{"compound": "RuTi", "space_group": "Pm-3m, cubic", "system": "vacancy-assisted Sn migration, Ti-substitutional, in a pair with V_Ti, rich limits at Δμi = 0 or zero vacancy formation energy, whichever is reached first, without other compounds", "method": "PBEsol on r²SCAN geometries", "remark": "the same calculation in r2SCAN missed its lab check; an upper bound; diffusion in real samples may be far faster", "Ru-rich activation energy for diffusion via equilibrium vacancies [eV]": 4.78, "Ti-rich activation energy for diffusion via equilibrium vacancies [eV]": 6.29}
{"compound": "Ga diffusion in bulk fcc Ir", "method": "GGA-PBEsol", "remark": "the same calculation in r2SCAN missed its lab check", "Ga_Ir–V_Ir pair migration barrier [eV]": 2.54}
{"compound": "HCN adspecies on the Al termination of NiAl(100)", "method": "RPBE//rev-vdW-DF2", "remark": "the same calculation in rev-vdW-DF2 missed its lab check", "adsorption energy (negative values indicate binding) [eV]": -1.72, "ΔEf (vs. CH₄(g), NH₃(g), H₂(g)) [eV]": 1.48}
{"compound": "Zn solute at the Σ5(001) twist GB in bcc Mo", "system": "solute in place of Mo, solute density per area 1.01 nm⁻²", "method": "LAK + Landauer transport", "remark": "the same calculation in r2SCAN missed its lab check on pure metals' clean boundaries; may not be converged", "additional specific resistance due to the solute [fΩ m²]": 0.040, "area-normalized resistance [fΩ m²]": 1.22, "1 − T̄ (T̄ = mean electron transmission probability) [%]": 59.4, "Landauer G/A [×10¹⁵ S/m²]": 0.4853}
{"compound": "monoclinic ZrO₂", "system": "pair made of substitutional C on the O site and substitutional Ti on the Zr site, charge -1, spin 1/2, on the O site with 4 Zr at a mean 2.21 Å, about C1 symmetry, nucleus: O with 3 Zr at 2.05 to 2.17 Å, 2.98 Å from the atom with the most spin", "method": "r²SCAN on HSE06 geometries", "remark": "this charge is never the stable one; in a test radical the isotropic part was over 25% off the all-electron value", "¹⁷O isotropic hyperfine coupling constant [MHz]": -7.96, "anisotropic ¹⁷O hyperfine coupling constant b (A∥ = a + 2b) [MHz]": -3.59}
{"compound": "pristine NiSi(010) in the Pnma setting with b as the smallest lattice parameter", "system": "N atom (bonded to 2 C and Hf; one of 2 alike) of intact adsorbed Hf(NMe2)4, adsorbed at an areal density of 0.44/nm²", "method": "RPBE ΔSCF on r²SCAN+rVV10 geometries", "remark": "not checked against measurements; the thin slab distorts; the surface is metastable, as it has a lower form; partly dissociated, with a bond stretched by over 18%", "vacuum-referenced N 1s binding-energy shift (work function of the adsorbate-free surface added) vs. N bonded to 2 C and Hf in gas-phase tetrakis(dimethylamino)hafnium [eV]": -0.31}
{"compound": "OH-terminated α-cristobalite SiO₂(101) with 4.9 single Si-OH groups per nm²", "system": "band of the O-H stretch of OH bonded to Ga and Si (one mode per cell) at the reacting site after the step Ga-O-H* + HfCl4 → Ga-O-HfCl3* + HCl (earlier: GaMe3 binds at O-H and loses Me as CH4, then H2O replaces the grafted group's Me with OH, releasing CH4 (twice)), A_cell = 1.6 nm²", "method": "GGA-PBEsol", "remark": "not checked against measurements; another conformer than in r2SCAN+rVV10; the product may have lower forms", "integrated IR absorption intensity per cell, polarised along the surface normal [km/mol]": 31}
{"compound": "PH₃ on fluorinated hexagonal La₂O₃(0001) exposing 15.0 F per 100 Å²", "system": "adsorbed without dissociation, 0.83/nm²", "method": "HSE06-D3//r²SCAN+rVV10", "remark": "not checked against measurements; one of several forms of this termination; the surface is metastable, as it has a lower form", "E_ads (negative for stable adsorption) [eV]": -0.54}
{"compound": "bilayer of a-Al₂O₃ on top of a-InGaZnO₄", "system": "In atom (bonded to 1 H at 1.92 Å and 5 O at 2.06 to 2.40 Å; bonded to the added H; 6.3 Å into the amorphous InGaZnO4 from the interface) at an O vacancy with added 2 H (charge +2; 6.8 Å into the amorphous InGaZnO4 from the interface) in a stack", "method": "HSE06 ΔSCF", "remark": "atoms' shifts narrowly missed their lab check; one small model of the interface; includes a wider rearrangement of the stack; atoms move off their sites", "XPS binding-energy shift of In 3d from the same atom's defect-free value [eV]": 0.84}
{"compound": "Re", "space_group": "P6₃/mmc, hexagonal", "system": "unsupported nanowire of diameter 0.65 nm with its axis along [0001], made, periodic cell of 10 atoms, current parallel to the wire, at 300 K", "method": "RPBE on rescaled r²SCAN geometries", "remark": "not checked against measurements", "ballistic conductance at E − EF = -0.2 eV [G₀]": 7.12, "ballistic conductance at E − EF = -0.1 eV [G₀]": 6.40, "ballistic conductance at E − EF = +0.1 eV [G₀]": 6.00, "ballistic conductance at E − EF = +0.2 eV [G₀]": 6.05}
{"compound": "TiSi", "space_group": "Pnma, orthorhombic", "system": "substitutional Ni on the Ti site, element-rich limits at μi = μi(pure element) or where a vacancy formation energy reaches zero, other compounds neglected", "method": "r²SCAN", "remark": "not checked against measurements", "defect formation energy of dissolved Ni, Ti-rich chemical potentials, bulk Ni reference [eV]": 2.49, "defect formation energy of dissolved Ni, Si-rich chemical potentials, bulk Ni reference [eV]": 0.88}
{"compound": "amorphous Ga-Zn mixed oxide with a molar Ga-to-Zn ratio of 1:1", "system": "Ga atom (bonded to 4 O; 3.86 Å from the defect) at an O vacancy holding one H (charge -1; as H on metal; the missing O was bonded to 1 Ga and 3 Zn; nearest metals Zn at 1.7 Å, Ga at 1.7 Å, Zn at 1.8 Å, Zn at 2.1 Å and Zn at 3.7 Å)", "method": "r²SCAN", "remark": "not checked against measurements; a learned potential made the glass; it may ionize in a larger cell; metals trap two of the electrons; without the cell's charged background, about 0.2 eV higher per unit of positive charge; with the core hole its sign may differ", "Ga 1s binding energy shift in the initial-state approximation, relative to the Ga mean in the pristine film [eV]": 0.19, "initial-state contribution to the Ga 1s binding energy shift, referenced to the same atom with no defect present [eV]": -0.04}
{"compound": "Ag", "space_group": "Fm-3m, cubic", "system": "freestanding 1.19-nm-thick (111)-oriented thin film, thickness: 5 atomic layers, top-side adsorbate: ordered F at 6.9 atoms/nm², temperature: 300 K, transport direction: [1-21]", "method": "PBEsol on rescaled r²SCAN geometries", "remark": "not checked against measurements", "ballistic Landauer conductance per unit width at μ − EF = -0.2 eV [G₀/nm]": 11.4, "ballistic Landauer conductance per unit width at μ − EF = -0.1 eV [G₀/nm]": 10.8, "ballistic Landauer conductance per unit width at μ − EF = +0.1 eV [G₀/nm]": 10.5, "ballistic Landauer conductance per unit width at μ − EF = +0.2 eV [G₀/nm]": 11.2}
{"compound": "the aqueous cleavage of the Si-O bond of Si(OH)3-OAs(OH)2 (a cluster model of arsenic-doped oxide) by H2PO4⁻", "system": "3 further explicit waters, etchant at 1 mol/L, an alternative to the lowest path found, associative path", "method": "ωB97M-V/SMD//B3LYP-D4", "remark": "this method missed its lab check", "Gibbs free energy of activation ΔG‡ at 25 °C for the greatest climb from the reactants or any previously reached minimum [kJ mol⁻¹]": 59.1}
{"compound": "GaAs", "system": "pair made of substitutional Sn on the Ga site and H at an interstitial site, charge +1, spin 1/2, about C3v symmetry, nucleus: As with 3 Ga at 2.47 Å and 1 Sn at 2.60 Å, 2.6 Å from the atom with the most spin, mean of 3 alike", "method": "PBEsol on HSE06 geometries", "remark": "this charge is never the stable one", "arsenic-75 quadrupolar coupling constant CQ [MHz]": 52.3, "local spin population from Voronoi analysis [electrons]": 0.068}
{"compound": "pre-reaction complex of the gas-phase protolysis Ta(CH₃O)₂(CH₃)Cl₂ + CH₃OH → Ta(CH₃O)₃Cl₂ + CH₄", "system": "calculated as a singlet", "method": "r²SCAN-D4//ωB97X-D3(BJ)", "remark": "not checked against measurements", "enthalpy relative to the separated reactants at 298 K [kJ mol⁻¹]": -48.8}
{"compound": "CH₃OH* dissociation into CH₃* and OH* on F-precovered Ru(0001) (11.8 F/nm²)", "system": "lateral cell area: 1.02 nm²", "method": "optB88-vdW//rev-vdW-DF2", "remark": "the same calculation in rev-vdW-DF2 missed its lab check on clean surfaces' barriers", "activation energy from the adsorbed reactant [eV]": 2.46, "reverse activation energy relative to the separately adsorbed products [eV]": 1.20, "transition-state energy referenced to the vapour-phase reactant [eV]": 0.97, "change in transition-state energy from the clean surface, with both energies relative to the gas [eV]": 0.08}
{"compound": "gas-phase adduct of RhF₆ with SiH₃N(CH₃)₂ preceding ligand exchange to Rh(N(CH₃)₂)F₅ and SiH₃F", "system": "on the quartet potential energy surface", "method": "ωB97M-V//ωB97X-D3(BJ)", "remark": "not checked against measurements", "enthalpy relative to the separated reactants at 298 K [kJ mol⁻¹]": -270.5}
{"compound": "wurtzite AlN", "space_group": "P63mc", "system": "Li on Al's site next to Ti on Al's site, charge +1, spin 1, about C1 symmetry, nucleus: Al with 4 N at 1.87 to 1.89 Å, 1.89 Å from the atom with the most spin", "method": "HSE06", "remark": "the ground state is unsure", "quadrupole coupling constant CQ(²⁷Al) [MHz]": 4.02, "electric field gradient asymmetry parameter": 0.76, "local spin population from Voronoi analysis [electrons]": -0.001, "l = 0 projected spin population in the atom's PAW sphere [electrons]": -0.003, "net p-electron spin within the atom's projector augmented-wave sphere [electrons]": -0.004, "atomic d spin population ρd (PAW sphere) [electrons]": 0.005}
{"compound": "amorphous Ga-Zn mixed oxide with a molar Ga-to-Zn ratio of 1:2", "system": "Zn atom (bonded to 4 O; 3.61 Å from the defect) at interstitial H (charge -1; as a hydroxyl; nearest metals Ga at 2.3 Å, Ga at 2.5 Å, Ga at 2.5 Å, Zn at 3.0 Å and Zn at 3.5 Å)", "method": "r²SCAN", "remark": "such values missed their lab check; a learned potential made the glass; metals trap two of the electrons, and in HSE06 such forms are almost never as stable as charge +1", "⁶⁷Zn quadrupole coupling C_Q (eQV_zz/h) [MHz]": -13.7, "quadrupolar asymmetry parameter ηQ": 0.32}
{"compound": "the aqueous oxidation of the Ge-H bond of GeH2(SiH3)-H (a cluster model of SiGe) by H2O2 with F⁻", "system": "3 further explicit waters, etchant at 1 mol/L, its parts already together, one-step oxidation", "method": "ωB97M-V/C-PCM//B3LYP-D4", "remark": "this method missed its lab check; B3LYP-D4 and ωB97M-V disagree, so the saddle may be misplaced; probably too high, as this functional overestimates saddles with a long O-O bond; ωB97M-V's barriers for Ge and SiGe are far above those from measured etch rates", "Gibbs free energy of activation ΔG‡ at 25 °C for the greatest climb from the reactants or any previously reached minimum [kJ mol⁻¹]": 171.6, "log10 of the pseudo-first-order Eyring rate constant per bond in s⁻¹ at 25 °C and 1 mol/L preassociated etchant": -17.3}
{"compound": "amorphous Ga-Zn mixed oxide with a molar Ga-to-Zn ratio of 2:1", "system": "O atom (bonded to 2 Ga and 1 Zn; 2.72 Å from the defect) at an O vacancy holding two H (charge +2; as one H on metal and a hydroxyl; the missing O was bonded to 2 Ga and 1 Zn; nearest metals Ga at 1.8 Å, Ga at 1.9 Å, Zn at 3.2 Å, Ga at 3.4 Å and Ga at 3.5 Å)", "method": "HSE06 on r²SCAN geometries", "remark": "such values missed their lab check; a learned potential made the glass", "nuclear quadrupole coupling constant C_Q of ¹⁷O [MHz]": 5.05}
{"compound": "OH-terminated anatase TiO₂(001) (4.7 terminal OH nm⁻²)", "system": "C atom (in C7H20NSi, which has no bond to the surface; bonded to 3 H and Si; C-Si 1.87 Å) of reacted SiMe3(NEt2) (turned into C7H20NSi (with H from the slab, with no bond to the surface)), adsorbed at an areal density of 0.78/nm²", "method": "HSE06 ΔSCF on r²SCAN+rVV10 geometries", "remark": "not checked against measurements; the real surface's full reconstruction is left out; other products may be lower", "core-level C 1s binding-energy shift (relative to C bonded to 3 H and Si in gaseous SiMe3(NEt2)) [eV]": 1.44}
{"compound": "amorphous In-Ga mixed oxide with a molar In-to-Ga ratio of 1:5", "system": "O atom (bonded to 1 In and 2 Ga at 1.83 to 2.30 Å), sample 8, generated by quenching, no defect introduced", "method": "r²SCAN with semicore states", "remark": "such values missed their lab check; a learned potential made the glass", "nuclear quadrupole coupling constant C_Q of ¹⁷O [MHz]": 6.45}
{"compound": "oxidation of the Ge–Sn linkage in the GeSn model compound Ge(OH)₃–SnH₃ with AcOOH in H2O", "system": "pathway other than the lowest located, oxidation via two or more elementary steps, 3 additional waters treated explicitly, 1 molar etchant", "method": "PBE0-D3(BJ)/SMD//B3LYP-D4", "remark": "this method missed its lab check", "Gibbs free energy of activation ΔG‡ at 25 °C for the greatest climb from the reactants or any previously reached minimum [kJ mol⁻¹]": 97.6}
{"compound": "the gas-phase protolysis B(CH3)(OCH3)2 + CH3OH → B(OCH3)3 + CH4", "method": "ωB97X-D3(BJ)", "entropy of activation at 298 K and 1 bar (singlet pathway, from separated reactants) [J/(mol K)]": -169.0, "ΔE_ZPE (singlet TS minus separated reactants) [kJ mol⁻¹]": -6.4}
{"compound": "pristine InP (110) facet", "system": "surface P atom (bonded to 3 In, and to Si of the adsorbate; 0.4 Å below the adsorbate-free surface's top heavy atom) beside reacted SiH2Cl2 (split into ClH2Si (on P) and Cl (on In)), adsorbed at an areal density of 0.68/nm²", "method": "r²SCAN ΔSCF on r²SCAN+rVV10 geometries", "remark": "its lab check passed, but had no case like this; other products may be lower", "EB(P 2p3/2) (adsorbate-free surface E_vac = 0, calibrated to one experimental line) [eV]": 133.95, "P 2p3/2 chemical shift referenced to the substrate's own P 2p3/2 line [eV]": 0.63, "P 2p3/2 CLS in the initial-state approximation, relative to the substrate peak [eV]": 0.27, "P 2p3/2 XPS shift due to final-state effects, measured from the substrate's own peak [eV]": 0.36}
{"compound": "Mo2C", "space_group": "Pbcn", "system": "Cl migration by the interstitial mechanism, in the fastest direction, along [001], under 1 bar each of HCl and H2, as if the solution stayed dilute and no compound formed", "method": "r²SCAN + harmonic transition-state theory", "remark": "not checked against measurements; the lowest interstitial has a host atom off its site, which may take a high barrier to reach; in the undisturbed crystal it would dissolve less, bind to vacancies more strongly and perhaps move faster; the small cell strains the saddle, raising its energy; one saddle of the network is mostly a move of host atoms, with an assumed prefactor; reaching this path from the most stable site may cost more", "log₁₀ of the permeability Φ (atoms m⁻¹ s⁻¹) at 100 °C": -71.2, "log₁₀ of the permeability Φ (atoms m⁻¹ s⁻¹) at 400 °C": -32.1, "log₁₀ of the permeability Φ (atoms m⁻¹ s⁻¹) at 800 °C": -14.0}
{"compound": "diamond cubic Si", "space_group": "Fd-3m", "system": "Au on Si's site next to interstitial Mn, charge -1, spin 5/2, about C3v symmetry, nucleus: Au with 4 Si at 2.33 to 2.43 Å and 1 Mn at 2.52 Å, part of the defect, 2.52 Å from the atom with the most spin", "method": "HSE06", "remark": "sensitive to the k-mesh", "local spin population from Voronoi analysis [electrons]": 0.041, "net p-electron spin within the atom's projector augmented-wave sphere [electrons]": 0.004, "atomic d spin population ρd (PAW sphere) [electrons]": 0.018}
{"compound": "amorphous In-Zn mixed oxide with a molar In-to-Zn ratio of 1:3", "system": "In atom (with a share of the trapped electrons; neighbours O at 2.16, 2.21, 2.25 and 2.45 Å; nearest metal In at 2.89 Å; 2.93 Å from the defect) at interstitial H (charge -1; as a hydroxyl; nearest metals Zn at 2.4 Å, Zn at 2.9 Å, In at 2.9 Å, Zn at 2.9 Å and In at 3.0 Å)", "method": "r²SCAN ΔSCF", "remark": "not checked against measurements; a learned potential made the glass; it may ionize in a larger cell; metals trap two of the electrons, and in HSE06 such forms are almost never as stable as charge +1; includes a lasting rearrangement of the glass; without the cell's charged background, about 0.2 eV higher per unit of positive charge", "In 3d core-level shift (CLS) from the mean In binding energy in the pristine film [eV]": -0.60}
{"compound": "CaMgSi₂O₆ with an amorphous structure", "system": "reaction Ca-O + H2 → Ca-H + H-O of one molecule with one Ca-O bond, at one 2.24 Å bond picked for a low transition state, with the attacked Ca bonded to 5 O, and the leaving O to 1 Si, 1 Mg and 1 Ca at angles of 99° and 107° to the bond", "method": "r²SCAN+rVV10", "remark": "this method missed its lab check on reaction energies; a learned potential made the glass; other bonds change too; the search is unsure in glasses with a metal; the attacked bond doesn't fully break", "ΔG_rxn (25 °C, each gas at 1 bar) [eV]": 1.28, "ΔG_rxn (400 °C, each gas at 1 bar) [eV]": 1.79, "ΔG_rxn (900 °C, each gas at 1 bar) [eV]": 2.48}
{"compound": "Al₂SbAs", "space_group": "P-4m2, tetragonal", "system": "substitutional Ca on the Al site, alloy with an ordered atomic arrangement", "method": "r²SCAN+rVV10", "remark": "this charge state isn't settled", "Ca–As nearest-neighbour bond length for charge 0 [Å]": 2.75, "distance of the Ca atom from the lattice site, charge 0 [Å]": 0.54}